{"compound": "CdCuO2", "space_group": "R3m, #160", "method": "PBE", "density of states within about 0.2 eV of the Fermi energy [states/eV per atom]": 0.795, "⟨vF⟩ [10⁵ m/s]": 1.810, "largest local spin magnetic moment μ_spin [μB]": 0.331}
{"compound": "SrCaTa2O6", "space_group": "P4/mmm, #123", "system": "at p = 8 GPa", "method": "LDA", "remark": "doubtful", "density of states within about 0.2 eV of the Fermi energy [states/eV per atom]": 0.219}